First-principles data

Crystal & Space group & Case & Functional & Result \\
\hline
tetragonal CdZnLa$_4$As$_8$ & No. 121 & +1.5% uniaxial strain parallel to [100] & MS0 & near-Fermi-level density of states (DOS, window half-width ≈ 0.4 eV) 0.253 states/eV per atom \\
IrGa4Al & I4/mcm & -1.2% biaxial strain in the (001) plane & HSE06 & near-Fermi-level density of states (DOS, window half-width ≈ 0.4 eV) 0.296 states/eV per atom; total energy per atom referenced to zero strain 2.884 meV/atom; average in-plane stress (tensile positive) -2.269 GPa \\
cubic Zn$_{12}$Fe & No. 204 & - & BLYP & near-Fermi-level density of states (DOS, window half-width ≈ 0.4 eV) 0.409 states/eV per atom; spin polarization ratio near the Fermi energy -14.76 %; maximum site-projected spin moment 1.875 Bohr magnetons \\
rhombohedral Ru$_7$V$_6$ & No. 166 & +1.5% uniaxial strain parallel to [0001] & PBEsol & near-Fermi-level density of states (DOS, window half-width ≈ 0.4 eV) 1.044 states/eV per atom; total energy per atom referenced to zero strain 2.505 meV/atom; uniaxial normal stress (compression negative) 4.677 GPa \\
monoclinic Bi$_2$Sn$_8$AsP$_3$ & No. 6 & - & PBEsol & near-Fermi-level density of states (DOS, window half-width ≈ 0.4 eV) 0.413 states/eV per atom \\
monoclinic Ni$_3$Ir$_8$ & No. 12 & pressurized to 2.5 GPa & WC & near-Fermi-level density of states (DOS, window half-width ≈ 0.4 eV) 1.186 states/eV per atom \\
orthorhombic TaAs$_2$BiO$_{10}$ & No. 42 & pressurized to 8 GPa & r2SCAN & near-Fermi-level density of states (DOS, window half-width ≈ 0.4 eV) 0.069 states/eV per atom \\
cubic Hg$_3$La$_3$Sb$_4$ & No. 220 & - & r2SCAN+D4 & near-Fermi-level density of states (DOS, window half-width ≈ 0.4 eV) 0.525 states/eV per atom \\